{"formula": "6-atom magnesium cluster supported on bare β-Si3N4(0001)", "case": "adsorbed without reacting with the surface", "xc": "DFT-PBEsol", "remark": "the same calculation in r2SCAN+rVV10 missed its lab check; an atom lies within the surface; the surface is metastable, as it has a lower form; the flat form isn't level", "energy difference between heaped or upright and flat-lying structures (former minus latter) [eV]": 0.89}
{"formula": "ZrN(100)-supported Sn_4 cluster (bare support)", "case": "adsorbed without reacting with the surface", "xc": "RPBE", "remark": "the same calculation in r2SCAN+rVV10 missed its lab check; the program warned about an electronic state", "energy difference between heaped or upright and flat-lying structures (former minus latter) [eV]": 0.09}
{"formula": "cluster of 6 Ag atoms on the clean rutile TiO2(110) surface", "case": "adsorbed without reacting with the surface", "xc": "r2SCAN+rVV10", "remark": "this method missed its lab check; the program warned about an electronic state; depends on the slab's thickness", "energy difference between heaped or upright and flat-lying structures (former minus latter) [eV]": -0.16}
{"formula": "5-atom palladium cluster supported on monolayer PtSe2 in the 1T phase", "case": "adsorbed without reacting with the surface", "xc": "DFT-PBEsol", "remark": "the same calculation in r2SCAN+rVV10 missed its lab check; rests on an intact structure that is metastable against reacting with the surface", "energy difference between heaped or upright and flat-lying structures (former minus latter) [eV]": 0.13}
{"formula": "6-atom niobium cluster supported on bare β-Mo2N(001)", "case": "adsorbed without reacting with the surface", "xc": "r2SCAN+rVV10", "remark": "this method missed its lab check; rests on an intact structure that is metastable against reacting with the surface; the slab's magnetism may be an artefact", "energy difference between heaped or upright and flat-lying structures (former minus latter) [eV]": 0.35}
{"formula": "RuAl(110)-supported Ag_4 cluster (bare support)", "case": "adsorbed without reacting with the surface", "xc": "RPBE", "remark": "the same calculation in r2SCAN+rVV10 missed its lab check", "energy difference between heaped or upright and flat-lying structures (former minus latter) [eV]": 0.63}
{"formula": "a 4-atom Ti cluster on monolayer MoSe2", "case": "unreacted with the surface", "xc": "r2SCAN+rVV10", "remark": "this method missed its lab check; rests on an intact structure that is metastable against reacting with the surface", "energy difference between heaped or upright and flat-lying structures (former minus latter) [eV]": -0.24}
{"formula": "Ru_2/m-HfO2(-111) with 2.3 terminal OH/nm² and 2.3 bridging OH/nm²", "case": "adsorbed without reacting with the surface", "xc": "DFT-PBEsol", "remark": "the same calculation in r2SCAN+rVV10 missed its lab check; rests on an intact structure that is metastable against reacting with the surface", "energy difference between heaped or upright and flat-lying structures (former minus latter) [eV]": 0.95}
{"formula": "GaAs(110)-supported Nb_4 cluster (bare support)", "case": "adsorbed without reacting with the surface", "xc": "DFT-PBEsol", "remark": "the same calculation in r2SCAN+rVV10 missed its lab check; a much lower form counts as reacted only by a slightly stretched bond; a larger cell may hold a lower, longer shape; rests on an intact structure that is metastable against reacting with the surface; the flat form isn't level", "energy difference between heaped or upright and flat-lying structures (former minus latter) [eV]": 0.80}
{"formula": "2-atom bismuth cluster supported on monolayer SnS2 in the 1T phase", "case": "adsorbed without reacting with the surface", "xc": "rev-vdW-DF2", "remark": "the same calculation in r2SCAN+rVV10 missed its lab check", "energy difference between heaped or upright and flat-lying structures (former minus latter) [eV]": 0.50}
{"formula": "Cu_2 on Cl-terminated Si(100)-(2×1), one Cl per dimer atom", "case": "adsorbed without reacting with the surface", "xc": "r2SCAN+rVV10", "remark": "this method missed its lab check; an atom lies within the surface; rests on an intact structure that is metastable against reacting with the surface", "energy difference between heaped or upright and flat-lying structures (former minus latter) [eV]": -0.09}
{"formula": "a 2-atom Mg cluster on hydroxylated α-Al2O3(0001), with 15.3 bridging OH per nm²", "case": "unreacted with the surface", "xc": "DFT-PBEsol", "remark": "the same calculation in r2SCAN+rVV10 missed its lab check; the flat form isn't level", "energy difference between heaped or upright and flat-lying structures (former minus latter) [eV]": 0.07}
{"formula": "Mn_5 cluster on the clean Ta-terminated θ-TaN(0001) surface", "case": "adsorbed without reacting with the surface", "xc": "DFT-PBEsol", "remark": "the same calculation in r2SCAN+rVV10 missed its lab check; a larger cell may hold a lower, longer shape; the heaped form may be barely stable, or a saddle", "energy difference between heaped or upright and flat-lying structures (former minus latter) [eV]": 1.54}
{"formula": "Mn_2 cluster on monolayer MoTe2", "case": "adsorbed without reacting with the surface", "xc": "r2SCAN+rVV10", "remark": "this method missed its lab check; an atom lies within the surface; rests on an intact structure that is metastable against reacting with the surface; its magnetic state differs between methods; the flat form isn't level", "energy difference between heaped or upright and flat-lying structures (former minus latter) [eV]": 1.01}
{"formula": "Ru_3 on NH-terminated TiN(111), NH filling every site of the next N layer", "case": "adsorbed without reacting with the surface", "xc": "r2SCAN+rVV10", "remark": "this method missed its lab check; a much lower form counts as reacted only by a slightly stretched bond; rests on an intact structure that is metastable against reacting with the surface; an idealized termination; the flat form isn't level", "energy difference between heaped or upright and flat-lying structures (former minus latter) [eV]": -0.70}
{"formula": "a 2-atom Sb cluster on 4H-SiC(0001), with one H on each top Si atom", "case": "unreacted with the surface", "xc": "HSE06+D3(BJ)//r2SCAN+rVV10", "remark": "the same calculation in r2SCAN+rVV10 missed its lab check", "energy difference between heaped or upright and flat-lying structures (former minus latter) [eV]": 0.08}
{"formula": "4-atom zinc cluster supported on monolayer HfS2 in the 1T phase", "case": "adsorbed without reacting with the surface", "xc": "HSE06+D3(BJ)//r2SCAN+rVV10", "remark": "the same calculation in r2SCAN+rVV10 missed its lab check; the program warned about an electronic state", "energy difference between heaped or upright and flat-lying structures (former minus latter) [eV]": 0.48}
{"formula": "Mn_5/ZnO(10-10) (wurtzite, bare surface)", "case": "adsorbed without reacting with the surface", "xc": "r2SCAN+rVV10", "remark": "this method missed its lab check; the flat form isn't level", "energy difference between heaped or upright and flat-lying structures (former minus latter) [eV]": 0.74}
{"formula": "Bi_4 cluster on monolayer WS2", "case": "adsorbed without reacting with the surface", "xc": "r2SCAN+rVV10", "remark": "this method missed its lab check", "energy difference between heaped or upright and flat-lying structures (former minus latter) [eV]": -1.57}
{"formula": "IrO2(110)-supported Mo_4 cluster (bare support)", "case": "adsorbed without reacting with the surface", "xc": "RPBE", "remark": "the same calculation in r2SCAN+rVV10 missed its lab check; may include a change of the surface itself; rests on an intact structure that is metastable against reacting with the surface; the thin slab distorts", "energy difference between heaped or upright and flat-lying structures (former minus latter) [eV]": 0.40}
{"formula": "Mn_4 on the Ru(0001) surface with θ_H = 1 ML in fcc hollows", "case": "adsorbed without reacting with the surface", "xc": "DFT-PBEsol", "remark": "the same calculation in r2SCAN+rVV10 missed its lab check; a larger cell may hold a lower, longer shape; rests on an intact structure that is metastable against reacting with the surface", "energy difference between heaped or upright and flat-lying structures (former minus latter) [eV]": 0.74}
{"formula": "6-atom rhenium cluster on the (111) surface of copper", "case": "adsorbed without reacting with the surface", "xc": "RPBE", "remark": "the same calculation in r2SCAN+rVV10 missed its lab check; a larger cell may hold a lower, longer shape", "energy difference between heaped or upright and flat-lying structures (former minus latter) [eV]": -0.06}
{"formula": "a 6-atom Ni cluster on bare RuO2(110)", "case": "unreacted with the surface", "xc": "RPBE", "remark": "the same calculation in r2SCAN+rVV10 missed its lab check; rests on an intact structure that is metastable against reacting with the surface; the slab's magnetism may be an artefact", "energy difference between heaped or upright and flat-lying structures (former minus latter) [eV]": -0.22}
{"formula": "MgO(100)-supported Mg_5 cluster (bare support)", "case": "adsorbed without reacting with the surface", "xc": "DFT-PBEsol", "remark": "the same calculation in r2SCAN+rVV10 missed its lab check; a larger cell may hold a lower, longer shape", "energy difference between heaped or upright and flat-lying structures (former minus latter) [eV]": -0.24}
{"formula": "a 6-atom Mg cluster on bare TaC(100)", "case": "unreacted with the surface", "xc": "RPBE", "remark": "the same calculation in r2SCAN+rVV10 missed its lab check; a larger cell may hold a lower, longer shape", "energy difference between heaped or upright and flat-lying structures (former minus latter) [eV]": 1.04}
{"formula": "GaN(10-10)-supported Nb_5 cluster (bare support)", "case": "adsorbed without reacting with the surface", "xc": "DFT-PBEsol", "remark": "the same calculation in r2SCAN+rVV10 missed its lab check; a larger cell may hold a lower, longer shape", "energy difference between heaped or upright and flat-lying structures (former minus latter) [eV]": 0.75}
{"formula": "a 6-atom Mg cluster on Ir(111)", "case": "unreacted with the surface", "xc": "DFT-PBEsol", "remark": "the same calculation in r2SCAN+rVV10 missed its lab check", "energy difference between heaped or upright and flat-lying structures (former minus latter) [eV]": 1.26}